Within r²SCAN, Al2O3 in R-3c (corundum structure, uniaxial compression along [0001], all other stress components relaxed) is found to have a transverse strain perpendicular to the loading direction and to [2-1-10] at 0.8% compressive strain of 0.2 %, a transverse strain perpendicular to the loading direction and to [2-1-10] at 2% compressive strain of 0.4 %, a transverse strain perpendicular to the loading direction and to [2-1-10] at 4% compressive strain of 0.8 %, a transverse strain perpendicular to the loading direction and to [2-1-10] at 6% compressive strain of 1.3 %, a transverse strain perpendicular to the loading direction and to [2-1-10] at 8% compressive strain of 1.8 % and a transverse strain perpendicular to the loading direction and to [2-1-10] at 10% compressive strain of 2.3 %.

Within r²SCAN, NiSi in Pnma (MnP structure with b < a < c, under uniaxial tensile stress in the [011] direction) (remark: the structure may change to another form before the highest stress) is found to have a lateral strain normal to both the tensile axis and [100] at 8.8% elongation of -2.4 %, a lateral strain normal to both the tensile axis and [100] at 9.4% elongation of -2.7 %, a lateral strain normal to both the tensile axis and [100] at 10% elongation of -2.9 %, a lateral strain normal to both the tensile axis and [100] at 11.2% elongation of -3.3 %, a lateral strain normal to both the tensile axis and [100] at 11.9% elongation of -3.4 % and a lateral strain normal to both the tensile axis and [100] at 12.5% elongation of -3.6 %.